DFT results

At the ωB97X-D3(BJ) level, gaseous Fe(C6H6)(C4H6)⁻ (doublet, anion of: (benzene)(butadiene)iron) (remark: the ion is at best metastable) shows a Hirshfeld charge q(Fe) of 0.09 e, a Hirshfeld charge on the benzene ligand of -0.57 e, a Hirshfeld charge on the butadiene ligand of -0.53 e, a net Hirshfeld spin population at the Fe site of 1.19, a Hirshfeld spin population on the benzene ligand of -0.10 and a Hirshfeld spin population on the butadiene ligand of -0.09.

According to ωB97X-D3(BJ), gaseous Fe(acac)3⁻ (quintet, anion of: tris(acetylacetonato)iron) has a Hirshfeld charge q(Fe) of 0.39 e, a least positive Hirshfeld charge on one acetylacetonato ligand of -0.47 e, a most positive Hirshfeld charge on one acetylacetonato ligand of -0.46 e, a net Hirshfeld spin population at the Fe site of 3.68, a lowest Hirshfeld spin population on one acetylacetonato ligand of 0.10 and a highest Hirshfeld spin population on one acetylacetonato ligand of 0.11.